According to LC-ωPBE, Ga2TaBiO8 (Cmmm) has a computed band gap of 7.1 eV.

At the PBEsol level, La2CoNiSe6 (R-3) shows a bulk modulus of 92 GPa.

According to HSE06, Rb2ZnGeSe4 (I-42m) (-3% biaxial strain in the (100) plane, other dimensions held) has a computed band gap of 2.6 eV.

According to PET-OMat-S (machine-learned potential), Cd<sub>5</sub>S<sub>2</sub>Se<sub>2</sub>Te (#119) has a mean atomic volume of 30 Å^3/atom.

According to PBE0, In<sub>4</sub>GaAs<sub>4</sub>Sb (#119) (ε<sub>biax</sub> = +1.5% in the (001) plane, all other strains zero) has a computed band gap of 0.4 eV.

At the PBEsol level, InAl<sub>4</sub>As<sub>3</sub>Sb<sub>2</sub> (#44) shows an average electron effective mass of 0.09 m0.

According to HSE06, W<sub>2</sub>TiC<sub>2</sub>Si (#38) has a computed band gap of 0.0 eV.

According to LDA, LuAu2Si2 (I4/mmm) has an electronic density of states near the Fermi level (within about 0.2 eV) of 0.228 states/eV per atom.